Simulation summary

Compound, Space group, System, Method, Remark, Result, expt.
monoclinic Tl2HfSe3, #11, -, r2SCAN+rVV10, -, computed bandgap energy 0.74 eV, -
B1 SrO, -, "Se-for-O substitution, site fraction 1/16", HSE06, -, computed widest gap in the density of states around EF 4.354 eV; computed HOMO-LUMO gap 4.354 eV, undoped SrO (Fm-3m): band gap = 5.8 eV
(11-20) trigonal MgCd3STe3 surface, #156, 6.7 Å thick layer, mBEEF, -, VBM depth below vacuum 5.87 eV, -
(11-20) trigonal CuZnTe2 surface, #156, 8.3 Å thick layer, r2SCAN, -, specific surface energy 0.36 J/m2, -
trigonal BaCa2RuFe2O9, #156, -, r2SCAN, -, volume 11.7 Å³ per atom, -
TaMo3ReS10, Cm, "sheet, 1 layer", HSE12s, -, computed minimum direct band gap 1.248 eV, -
(010) monoclinic Mn2TiSe4 surface, #8, 7.0 Å thick layer, HISS, -, net magnetization 1.43 μ_B/atom, -
La2PdCu3As4, C222, "Li substituting for Cu (4-fold site), 1 in 9", PET-OMAD-S (machine-learned potential), -, energy of substitution -1.15 eV, -
CdCo2F6, P-31m, "(10-11) surface, 13.2 Å film", r2SCAN+rVV10, doubtful: it includes the strain energy of another functional's geometry, specific surface energy 0.70 J/m2, -
tetragonal RuPt, #129, "neutral vacant Pt site, 36 atoms per supercell", HSE12, -, N(E) within ~0.4 eV of EF 0.652 states/eV per atom, -
trigonal TiSi2, #153, "Mg-for-Si substitution, site fraction 1/18", r2SCAN, -, a-axis lattice constant 4.741 Å; unit cell dimension c 6.603 Å; average bond length at the dopant site (10 nearest neighbors) 2.744 Å; lattice volume change on a per-atom basis 2.148 %, -
α-Ti3C2Si, -, -, r2SCAN, -, a-axis lattice constant 3.071 Å; unit cell dimension c 17.69 Å, a = 3.068 Å
monoclinic K2SrZn2S4, #12, -, HSE06, -, ΔEf -1.35 eV/atom, -
(010) monoclinic Nb2CoSi2 surface, #12, 5.5 Å thick layer, r2SCAN+rVV10, -, specific surface energy 3.15 J/m2, -
(0001) rhombohedral LaBiO3 surface, #148, 9.9 Å thick layer, HSE03, -, electron affinity χ 0.81 eV, -
tetragonal Ca2Mg3La, #123, "Sr-for-La substitution, site fraction 1/4", r2SCAN, -, energy of substitution 0.16 eV, -
rhombohedral Co3NiAl3, #160, -, PBEsol, -, volume 12.0 Å³ per atom, -
filled skutterudite ThRu4P12, -, "neutral vacant P site, 34-atom cell, μi = μi(pure element)", PBEsol, -, formation energy E_f 3.86 eV, -
orthorhombic TiIrSi, #62, "Sc-for-Ti substitution, site fraction 1/8", r2SCAN, -, N(E) within ~0.4 eV of EF 0.572 states/eV per atom, -
triclinic As2Te3, #2, "Bi-for-As substitution, site fraction 1/18", HSEsol, -, computed widest gap in the density of states around EF 0.482 eV; computed HOMO-LUMO gap 0.482 eV, "undoped As2Te3 (amorphous): optical gap = 0.83 eV (300 K, liquid quenched)"
monoclinic CaZnF5, #15, "Hg-for-Zn substitution, site fraction 1/4", AM05, -, N(E) within ~0.4 eV of EF 0.743 states/eV per atom, -
tetragonal Ca2Rh3CuSb4, #115, "neutral interstitial H atom, 30-atom cell, μi = μi(pure element)", MACE-MPA-0 (machine-learned potential), -, formation energy E_f -0.11 eV, -
Fr3IrF6, Fm-3m, "(110) surface, 10.2 Å film", PBEsol, -, electron affinity χ 2.04 eV, -
TiNbMnRu, P4mm, "V substituting for Mn, 1 in 8", r2SCAN, -, energy of substitution 0.30 eV, -